Calculated properties

At the AM05 level, Pt substituting for Rh in ScRhTe [F-43m] (1 in 8) shows a substitutional energy of 0.7 eV.

According to HSE06, Mn3CoFe6Ni6 [I4mm, No. 107] (remark: doubtful: it includes the strain energy of another functional's geometry) has a formation energy per atom of -0.1 eV atom⁻¹.

According to HSE06, MgZn2Cd3S2Se4 [Cm, No. 8] has a ρ of 4.773 g/cm³, a mean nearest-neighbour (NN) spacing of 2.468 angstrom, a unit-cell edge length a of 21.58 angstrom, a cell length b of 4.143 angstrom, a unit-cell parameter c of 6.790 angstrom and a conventional unit cell angle β of 90.06 deg.

According to LDA, Se substituting for Br in KIBr2 [R-3m] (1 in 14) (remark: doubtful: it includes the strain energy of another functional's geometry) has a substitutional energy of 2.1 eV.

According to PBEsol, a neutral In vacancy in TiVInC [P6_3mc, No. 186] (32 atoms per supercell) has a density of electronic states g(E) within roughly 0.4 eV on either side of the Fermi level of 0.639 states/eV per atom, a spin polarization near the Fermi level of 2.02 %, a total spin moment m_s of the cell of 1.061 μB and a maximum spin magnetic moment on a single atom of 0.117 μB.

According to r2SCAN+rVV10, Ta on the Te site in Ag2TeSe4 [Pbam, No. 55] (1 of 4 replaced) has a density of electronic states g(E) within roughly 0.4 eV on either side of the Fermi level of 0.458 states/eV per atom.

According to HSE06, a neutral Pd vacancy in CaMg11Pd [C2/m, No. 12] (52-atom supercell, referenced to the pure elements) (remark: doubtful: it includes the strain energy of another functional's geometry) has an E_form of 2.7 eV.

According to r2SCAN, V11Cr [Cmmm, No. 65] has a density of electronic states g(E) within roughly 0.4 eV on either side of the Fermi level of 1.493 states/eV per atom.

At the SOGGA level, the (010) surface of TaSiC2 [Cm] (8.1 Å film) (remark: doubtful: it includes the strain energy of another functional's geometry) shows an E_surf of 2.2 J/m^2.

At the r2SCAN-L level, Ba2CrNbO6 [Fm-3m, No. 225] (remark: not the ground state) shows an atomic volume of 13 Å3/atom.

At the vdW-DF3-opt2 level, the (001) surface of V11Mo [Immm] (19.0 Å film) (remark: doubtful: it includes the strain energy of another functional's geometry) shows an E_surf of 2.8 J/m^2.

At the PBEsol level, Al2B2N3As [Cm, No. 8] shows an atomic volume of 12 Å3/atom.

At the r2SCAN level, the VFe2Pt3(110) surface [P4/mmm, No. 123] (7.6-Å-thick slab) (remark: doubtful) shows an E_surf of 2.4 J/m^2.

According to PBEsol, Ti2NbCo8Al [Fmmm, No. 69] has a formation energy per atom of -0.3 eV atom⁻¹.

According to PBEsol, Al3Ga3P5As [P1, No. 1] has a m_h* (harmonic average over directions) of 0.274 m_e, a Voigt–Reuss–Hill shear modulus of 47.59 GPa, an isotropic Young's modulus in the Voigt–Reuss–Hill (VRH) scheme of 119.9 GPa, a maximum zone-centre phonon frequency ω_max of the modelled cell of 437.8 cm⁻¹, a ΔE_mix vs. C2 Ga6P5As and C2 Al6P5As of 3.968 meV atom⁻¹ and a Poisson's ratio (Hill) of 0.260.

According to HSE06, the ZnP2(100) surface [Pna2_1, No. 33] (13.8-Å-thick slab) has a mean nearest-neighbour (NN) spacing of 2.234 angstrom, a z_max − z_min of the slab's atomic positions of 12.05 angstrom and a closest atom–atom distance of 2.168 angstrom.

According to PBEsol, Al on the Zn site (site 1 of 3) in HgZnTe2 [P1, No. 1] (1 of 6 replaced) (remark: doubtful) has a substitutional energy of 0.6 eV.

At the PBEsol level, a neutral Ni-on-Al antisite defect (site 1 of 5) in NiAg4Al5 [Pm, No. 6] (40 atoms per supercell) shows a density of electronic states g(E) within roughly 0.4 eV on either side of the Fermi level of 0.307 states/eV per atom.

At the HSE06 level, a neutral Br vacancy (site 1 of 2) in Rb4AuBr3 [Cmmm] (32-atom cell) shows an average displacement of first-nearest-neighbor atoms away from the defect site of 0.032 angstrom and a maximum displacement of a host atom from its unrelaxed position of 0.037 angstrom.

At the r2SCAN level, Sr2Cu2CoO2Se2 [I4/mmm, No. 139] (remark: doubtful: it includes the strain energy of another functional's geometry) shows a formation energy per atom of -1.5 eV atom⁻¹.

According to PBEsol, the Nb3MoCN2(100) surface [Immm, No. 71] (10.9-Å-thick slab) has an E_vac − E_F of 3.5 eV.

According to SevenNet-l3i5 (machine-learned potential), Cr4AlGeC2 [P-6m2, No. 187] has an incompressibility of 148 GPa.

According to HSE06, CsLaTe2 [R3m, No. 160] has a computed bandgap of 2.4 eV.

According to PBEsol, Sc2Rh4Pt2B [I4/mmm, No. 139] (remark: without LO-TO splitting) has a highest Γ-point phonon frequency of 672 cm⁻¹.

At the PBE0 level, a neutral Li interstitial in Ba3TiFe2O9 [P-3m1] (30-atom cell) shows a total spin moment m_s of the cell of 17 μB and a maximum spin magnetic moment on a single atom of 3.539 μB.

According to PBEsol, HfTiNi2GaBi [Fdd2, No. 43] has a m_h* (harmonic average over directions) of 0.769 m_e and a ΔE_mix vs. I-42d Hf2Ni2GaBi and I-42d Ti2Ni2GaBi of 8.505 meV atom⁻¹.

At the LDA level, Y2Ag2S2TeSe [P1] (remark: doubtful: it includes the strain energy of another functional's geometry) shows a formation energy per atom of -1.2 eV atom⁻¹.

According to r2SCAN+D3(BJ), a neutral Ru-on-Si antisite defect (next to 3 Ru and 6 Ta) in TaRuSi [P2_1/m, No. 11] (36-atom supercell, referenced to the pure elements) has an E_form of 2.7 eV.

According to r2SCAN, MnSeO4 [Cmcm] has a conduction-band effective mass of 0.48 m_e.

According to r2SCAN, Co on the Mn site (next to 6 Al and 6 Mn) in rhombohedral Mn5Al8 (1 of 10 replaced) has a substitutional energy of -0.3 eV.

At the SevenNet-l3i5 (machine-learned potential) level, NiZnAl4 [I4_1/amd, No. 141] shows a Voigt–Reuss–Hill shear modulus of 24.52 GPa, an isotropic Young's modulus in the Voigt–Reuss–Hill (VRH) scheme of 67.42 GPa, a C11 of 100.5 GPa, a C12 of 83.25 GPa, a C13 of 76.20 GPa and a C33 of 140.0 GPa.

According to r2SCAN, Te on the Cu site in stannite Cu2HgGeS4 (1 of 10 replaced) has a unit-cell edge length a of 5.575 angstrom, a unit-cell parameter c of 10.58 angstrom and a change in average atomic volume of 3.228 %.